First-principles data

Q: What does r2SCAN+rVV10 give for cation-deficient wurtzite ZnO with 4.17% of cation sites vacant to compensate Hf on 4.17% of cation sites (zero external stress, random alloy modelled by one Zn44Hf2O48 SQS) (remark: not checked against measurements)?
A: The longitudinal wave velocity along the c axis at constant electric displacement is 5.54 km s⁻¹.

Task: estimate the rev-vdW-DF2 result for *CH3CH(CH2)NCHCNC(CH2)CH2 → *CH3CH(CH)NCHCNC(CH2)CH2 + *H over Ni(111) (remark: not checked against measurements).
Answer: ΔEr (each adsorbed species calculated separately) -0.18 eV

Task: estimate the HSE06 result for interstitial hydrogen in amorphous indium gallium zinc oxide (In:Ga:Zn = 1:4:1) (32 electron-trapping sites sampled, Fermi level at the CBM) (remark: a learned potential made the glass).
Answer: fraction of sites for which q = +1 is the stable charge state 94 % and fraction of sites for which q = -1 is the stable charge state 6 %

Task: estimate the harmonic transition-state theory on optB88-vdW//rev-vdW-DF2 result for TiBr2* → TiBr* + Br* on C49 TiSi2(021) (Si-terminated, a < c < b setting) (remark: the same calculation in rev-vdW-DF2 missed its lab check on barriers).
Answer: log10 k_fwd (s⁻¹) at 200 °C 9.8, log10 k_fwd (s⁻¹) at 300 °C 10.2, log10 k_fwd (s⁻¹) at 400 °C 10.5 and base-10 logarithm of the per-site reverse rate constant in s⁻¹ at 300 °C and unit coverages 7.7